unsupported (1̄11) nanosheet comprising 6 cationic layers of m-HfO₂ (P21/c), bare, doped with 1 Nb for Hf and 1 N for O per 44 Å² cell, dopants in the second cation layer / PBEsol on r²SCAN+rVV10 geometries (remark: the same calculation in r2SCAN+rVV10 missed its lab check) / segregation energy from the film's middle (negative if favorable): -0.161 eV per Nb